Simulation summary

When Li2Ag2MgCl6 (C2/m) is calculated with r2SCAN shifted to the HSE06 gap, the nb(589 nm) is 1.81, the RI at 589 nm (vibration direction 6° from a) is 1.81 and the refractive index approximately perpendicular to (001) at a wavelength of 589 nm is 1.85.
We ran r2SCAN shifted to the HSE06 gap on rhombohedral Tl₂CaPbO₆ (#146) and found that its ordinary refractive index at 589 nm is 2.75 and its refractive index nc at 589 nm is 2.60.
When trigonal Cs₂RhAgH₆ (#164) is calculated with r2SCAN shifted to the HSE06 gap, the ordinary refractive index at 589 nm is 1.91 and the refractive index nc at 589 nm is 2.19.
When monoclinic LaPuNI₂Br (#12) is calculated with r2SCAN+rVV10 shifted to the HSE06 gap, the nb(589 nm) is 2.64, the refractive index nc at 589 nm is 2.35 and the refractive index n at 589 nm for polarisation normal to (100) is 2.43.